Calculated properties

| crystal | system | theory | remark | result |
|---|---|---|---|---|
| amorphous In-Ga-Zn oxide (In:Ga:Zn = 2:1:2) | O atom (bonded to 3 In and 1 Zn; 3.48 Å from the defect) at interstitial H (charge +1; as a hydroxyl; nearest metals In at 2.6 Å, Zn at 2.7 Å, In at 2.7 Å, In at 2.7 Å and In at 2.8 Å) | LAK on r2SCAN geometries | such values missed their lab check; a learned potential made the glass | NQCC C_Q for ¹⁷O -2.39 MHz |
| OH-terminated SiO₂(101) (α-cristobalite, single silanols, 4.9 OH nm⁻²) | etch step (*O)3Sn(OH) + HF(g) + H2O(g) → (*O)3SnF + H2O(g) + H2O(g) (HF replacing OH, with H2O as the proton's relay; Sn in place of the reacting Si atom), 1.63 nm² supercell | r2SCAN+rVV10 | the saddle covers only a later part of the step | Sn-F distance at the transition state (a bond that the reaction forms) 1.92 Å; O-H distance at the transition state (a bond that the reaction forms, shorter of two) 0.96 Å; O-H distance at the transition state (a bond that the reaction forms, longer of two) 0.97 Å; scissile F–H bond length in the transition structure 1.95 angstrom; scissile O–H bond length in the transition structure 2.82 angstrom; scissile Sn–O bond length in the transition structure 3.40 angstrom |
| near-interface As dangling bond back-bonded to one Al, one Ga and one In in Al₂O₃/As-terminated In₀.₅Ga₀.₅As(001) | 1.1 Å into the In0.5Ga0.5As from interface 1, the upper As-terminated (001) face of In0.5Ga0.5As against Al2O3, total charge 0, reaction: among the atoms of As• + HF, a step that breaks F-H and forms As-H | HISS + transition-state theory with a kT/h prefactor | one path at one site in one model; a more direct path may be much lower; not checked against measurements | log10(k_rev/s⁻¹) with zero-point energy correction at 125 °C 2.6; log10(k_rev/s⁻¹) with zero-point energy correction at 400 °C 7.0 |
| a free-standing (100) film of 6 cation layers cut from non-polar orthorhombic (Pbcn) HfO2 | indexed on a 4.9 × 5.7 × 5.2 Å cell, bare | r2SCAN+rVV10 | the same calculation in HSE06 missed its lab check; the k-mesh can miss a band edge | ionisation potential from the bulk valence band maximum averaged over the two faces 8.14 eV |
| gas-phase reaction of PtCl₂(CO)₂ with SiH₄ giving the oxidative-addition product PtH(SiH₃)Cl₂(CO)₂ | - | ωB97X-D3(BJ) | - | Hirshfeld charge q_Pt in reactant 1 0.33 e; second reactant's reacting Si–H bond length 1.48 angstrom; Mayer bond order of the reacting Si-H bond in the second reactant 0.96; net atomic charge of Si in the second reactant from Hirshfeld analysis 0.29 e |
| clean (001) surface of silicon with 2×1 periodicity | reaction C2H2(g) → C2H2* (addition to dangling bonds; one C atom bonds to each site) at neighbouring atoms of two dimers in one row (bare Si and bare Si), surface cell area 2.36 nm² | HSE06-D3(BJ)//r2SCAN+rVV10 | not checked against measurements; a state with two lone dangling bonds may have a lower, spin-polarized form; other bonds change too | energy of the product relative to the separated reactants -2.92 eV |
| bare W(110) | C atom (bonded to 3 H and C) of intact adsorbed HexSH, coverage 0.88 per nm² | r2SCAN+rVV10 | at best metastable, as a reacted form is lower | shortest C–H bond length 1.09 angstrom; length of the longest carbon–hydrogen bond 1.10 angstrom; d(C–C) 1.52 angstrom; vertical offset Δz from the highest non-H atom of the pre-adsorption surface 3.7 angstrom |
| gas-phase dissociative ionization e⁻ + NbEtCl4 → NbEtCl3 + Cl⁺ + 2 e⁻ | - | ωB97M-V//ωB97X-D3(BJ) | not checked against measurements | thermochemical onset at 0 K 16.05 eV |
| gaseous P(NMe2) | name: (dimethylamido)phosphorus | ωB97M-V without VV10//ωB97X-D3(BJ) | not checked against measurements | orientationally averaged static electronic polarizability 10.1 Å^3 |
| a-InGaZnO₄ | O atom (bonded to 2 Ga and 1 Zn; 3.94 Å from the defect) at an O vacancy holding one H (charge +1; as H on metal; the missing O was bonded to 2 In and 1 Ga; nearest metals Ga at 1.8 Å, In at 2.2 Å, In at 3.0 Å, Ga at 3.7 Å and Ga at 3.7 Å) | r²SCAN | not checked against measurements; a learned potential made the glass; without the cell's charged background, about 0.2 eV higher per unit of positive charge; with the core hole its sign may differ | O 1s binding energy shift in the initial-state approximation, relative to the O mean in the pristine film -0.16 eV; initial-state O 1s core-level binding energy shift relative to the same atom in the defect-free structure 0.08 eV |
| reaction H2* → 2 H* on Al-terminated RuAl(100) precovered with 14.9 F per nm² | 1.07 nm² surface supercell | harmonic transition-state theory on r2SCAN+rVV10//rev-vdW-DF2 | the same calculation in rev-vdW-DF2 missed its lab check on clean surfaces' barriers; the surface itself rearranges | base-10 logarithm of the forward reaction rate constant in s⁻¹ at 200 °C -6.0; base-10 logarithm of the forward reaction rate constant in s⁻¹ at 300 °C -3.2; base-10 logarithm of the forward reaction rate constant in s⁻¹ at 400 °C -1.4; lg(k_rev/s⁻¹) at 300 °C, site-normalised, unit coverages -8.2; log10(reaction probability per collision from the gas) at 300 °C, site blocking by the layer ignored -15.1 |
| rutile TiO₂ with 3 Sc substituting for Ti and 1 Sc interstitial per 16 formula units | lowest-energy configuration found, relaxed to zero stress, space group P1, ideal rutile axes with a ≤ b, single domain at 0 K and constant strain | LDA | the same calculation in r2SCAN+rVV10 missed its lab check; the rutile cell can't hold a distortion that may lower it; undoped rutile TiO2 comes out much too soft | mean static relative permittivity 50.8; static dielectric tensor component εaa 46.8; static relative permittivity along the b axis 46.8; static k value in the c direction 58.8 |